Compound; Space group; Theory; Remark; Result
Sc2MnFeSi2C; Cm; r²SCAN; metallic, and in good metals electrons carry most of the heat; "K/μ 1.57; longitudinal sound velocity 7.12 km/s; speed of sound (transverse waves) 4.18 km/s; average speed of sound 4.63 km/s; Debye temperature 571 K; theoretical minimum κL 1.5 W/m-K"
In2CrPuO8; Cmmm; r²SCAN; -; "energy above hull (E_hull) 116 meV/atom; cohesive energy (E_coh) 4.98 eV atom⁻¹; calculated density 7.35 g/cm3; energy of formation including the spin-orbit interaction -2.159 eV atom⁻¹"